Calculated properties

PBEsol gives magnesium at a Σ7 (0001) twist boundary in hexagonal close-packed ruthenium (areal solute density 0.75 atoms/nm²) (remark: the same calculation in r2SCAN missed its lab check) a strongest-binding-site segregation energy, relative to the most stable site in bulk Ru (negative if bound) of -0.76 eV.